First-principles data

Crystal & Case & Functional & Remark & Result \\
\hline
amorphous Ga-Zn oxide (Ga:Zn = 1:1) & 90 O atoms, defect-free, quenched sample 5 & r²SCAN & such values missed their lab check; a learned potential made the glass & average absolute nuclear quadrupole coupling constant C_Q of ¹⁷O across all sites 4.35 MHz; mean absolute ¹⁷O quadrupolar coupling constant C_Q over the 63 sites coordinated by 3 metal atoms 4.93 MHz; mean absolute ¹⁷O quadrupolar coupling constant C_Q over the 27 sites coordinated by 4 metal atoms 3.01 MHz \\
adsorbed cobalt cluster of 5 atoms on clean monoclinic WO$_3$(001) & unreacted with the surface & rev-vdW-DF2 & the same calculation in r2SCAN+rVV10 missed its lab check; an atom lies within the surface; the flat form isn't level & E(heaped or upright) − E(flat-lying) -0.73 eV \\
gaseous ScCl3(C2H4) & name: trichloro(ethylene)scandium & binary-encounter-Bethe (BEB) theory on G0W0 levels//ωB97X-D3(BJ) & not checked against measurements & peak electron-impact total ionization cross section (TICS) 19.0 Å²; energy of the electron-impact ionisation cross-section maximum 70 eV \\
vitreous Zr$_2$Al$_2$O$_7$ & reaction Zr-O + H2 → Zr-H + H-O of one molecule with one Zr-O bond, at one 2.23 Å bond picked for a low transition state, with the attacked Zr bonded to 7 O, and the leaving O to 3 Zr at angles of 87° and 146° to the bond & r2SCAN on r2SCAN+rVV10 geometries & barely checked against measurements; a learned potential made the glass; other bonds change too; probably about 0.2 eV too low, to judge by coupled cluster on molecules; the search is unsure in glasses with a metal & energy of the transition state with respect to the separated reactants (free molecule and glass) 1.15 eV; activation barrier ΔE‡ referenced to the molecule's most stable precursor state at the bond 0.40 eV \\